Computed values

According to PBEsol on HSE06 geometries, Ag on C's site in C in Fd-3m (charge +1, spin 1, about C3v symmetry, nucleus: C with 4 C at 1.48 to 1.56 Å, 1.48 Å from the atom with the most spin, mean of 6 alike) has an isotropic ¹³C hyperfine coupling a of -4.67 MHz, an axial ¹³C hyperfine coupling b (A∥ = a + 2b) of 0.98 MHz and a net spin on the atom (in its Voronoi cell) of 0.016 electrons.